Calculated properties

According to DFT-r2SCAN, Sr2Cu2Ga (C2/c) has an enthalpy of formation of -0.19 eV/atom.
According to r2SCAN+rVV10, Sr4As2O (I4/mmm) (nonmagnetic calculation) has an enthalpy of formation of -1.88 eV/atom.
According to DFT-r2SCAN, Ca2Mg5Si4 (Immm) has an enthalpy of formation of -0.25 eV/atom.
At the DFT-r2SCAN level, Tb3Te4Br (Pnma) shows an enthalpy of formation of -1.65 eV/atom.
According to DFT-r2SCAN, AlTa2N3 (P6_3/mmc) has an enthalpy of formation of -1.37 eV/atom.
At the DFT-r2SCAN level, NiHfS2 (P2_1/m) shows an enthalpy of formation of -1.29 eV/atom.
According to DFT-r2SCAN, NaZnNb3O9 (P3c1) has an enthalpy of formation of -2.62 eV/atom.
At the DFT-r2SCAN level, BaPtAg3 (I4mm) shows an enthalpy of formation of -0.28 eV/atom.